Task: estimate the r2SCAN result for an AlIn2As3(11-20) slab (P3m1) (d_slab = 8.5 Å).
Answer: valence band maximum below the vacuum level 5.33 eV

Task: estimate the PBE result for a chalcopyrite silver gallium disulfide(110) slab (d_slab = 10.2 Å).
Answer: valence band maximum below the vacuum level 5.95 eV

Q: What does HSE06 give for a TiCs2PCl(11-20) slab (P-6m2) (d_slab = 4.3 Å) (remark: doubtful: this k-mesh is coarse for a metal)?
A: The valence band maximum below the vacuum level is 3.55 eV.

In experiments on MgO (Fm-3m), the ionisation energy is 6.7 eV (MIES).
Q: What does LDA give for a h-magnesium monoxide(10-10) slab (P6_3/mmc) (d_slab = 12.1 Å)?
A: The valence band maximum below the vacuum level is 5.57 eV.